DFT results

Formula & Symmetry & Case & Theory & Remark & Result \\
\hline
ZrTiCl6 & Fm-3m & - & r2SCAN meta-GGA & not the ground state; doubtful: the result may have an error that comes from the set-up or the analysis & largest normal-mode wavenumber at the simulation cell's Brillouin-zone center 296.3 cm⁻¹ \\
Zr$_5$TiO$_6$ & P-6, #174 & - & HSE06 hybrid DFT & - & largest normal-mode wavenumber at the simulation cell's Brillouin-zone center 557.5 cm⁻¹; enthalpy of mixing ΔH$_{mix}$ from the P-62m end members TiO and ZrO 21.58 meV atom⁻¹ \\
PtSi$_2$ & Pnnm, #58 & - & MACE-MPA-0 (machine-learned potential) & - & largest normal-mode wavenumber at the simulation cell's Brillouin-zone center 419.5 cm⁻¹ \\
HfS2 & C2/m & - & r2SCAN meta-GGA & - & largest normal-mode wavenumber at the simulation cell's Brillouin-zone center 407.8 cm⁻¹ \\
La$_2$Lu$_2$S$_4$TeSe & C2, #5 & - & HSE06 hybrid DFT & - & largest normal-mode wavenumber at the simulation cell's Brillouin-zone center 323.1 cm⁻¹ \\
CeSn$_3$O$_8$ & Pm-3m, #221 & - & optPBE-vdW & - & largest normal-mode wavenumber at the simulation cell's Brillouin-zone center 622.2 cm⁻¹ \\
Pb2FeNbO6 & Fm-3m & - & r2SCAN meta-GGA & not the ground state & largest normal-mode wavenumber at the simulation cell's Brillouin-zone center 812.1 cm⁻¹ \\
Rb2CrF5 & P4/mmm & +3% biaxial strain in the (001) plane & HSE03 & - & largest normal-mode wavenumber at the simulation cell's Brillouin-zone center 612.5 cm⁻¹; largest on-site spin moment 2.566 μB; ΔE vs. the undeformed cell 4.507 meV atom⁻¹; average in-plane stress (tensile positive) 1.185 GPa \\
GaSc$_2$Al$_2$N$_5$ & C2, #5 & - & r2SCAN meta-GGA & - & largest normal-mode wavenumber at the simulation cell's Brillouin-zone center 685.2 cm⁻¹; enthalpy of mixing ΔH$_{mix}$ from the I-4 end members GaAl$_4$N$_5$ and GaSc$_4$N$_5$ 45.56 meV atom⁻¹ \\
Cs$_2$TaF$_4$ & Fmmm, #69 & - & PET-OMat-S (machine-learned potential) & - & largest normal-mode wavenumber at the simulation cell's Brillouin-zone center 355.2 cm⁻¹ \\
InCl$_2$Br & Cm, #8 & - & rVV10 & - & largest normal-mode wavenumber at the simulation cell's Brillouin-zone center 253.9 cm⁻¹ \\
AuTlI4 & C2/m & - & rVV10 & - & largest normal-mode wavenumber at the simulation cell's Brillouin-zone center 170.7 cm⁻¹ \\
orthorhombic zinc germanium dinitride & - & - & r2SCAN meta-GGA & - & largest normal-mode wavenumber at the simulation cell's Brillouin-zone center 785.1 cm⁻¹ \\
SiGeN$_2$O & P2$_1$, #4 & - & r2SCAN meta-GGA & - & largest normal-mode wavenumber at the simulation cell's Brillouin-zone center 1011 cm⁻¹; enthalpy of mixing ΔH$_{mix}$ from the Cmc21 end members Si$_2$N$_2$O and Ge$_2$N$_2$O 2.642 meV atom⁻¹ \\
Ge₃SSeSn₃Te₄ & Cm & - & DFT (PBEsol) & doubtful: the cells may differ in a second way, such as a distortion that only some of them made, so their differences needn't come from the stated change & largest normal-mode wavenumber at the simulation cell's Brillouin-zone center 193.0 cm⁻¹; enthalpy of mixing ΔH$_{mix}$ from the Cm end members Sn$_3$Ge$_3$Se$_2$Te$_4$ and Sn$_3$Ge$_3$S$_2$Te$_4$ 1.039 meV atom⁻¹ \\
In3AlAs4 & Pmm2 & - & PET-OMAD-S (machine-learned potential) & - & largest normal-mode wavenumber at the simulation cell's Brillouin-zone center 334.0 cm⁻¹ \\